alpha-Al2O3 (R-3c), Ge on Al's site next to a vacancy of O, net spin 0 μB at charge -1 and 1 μB at charge -2 by DD-r²SCAN → generalised configuration coordinate offset ΔQ between the -1 and -2 charge states 6.97 amu^½ Å, largest single-atom relaxation between charge states -1 and -2 0.74 Å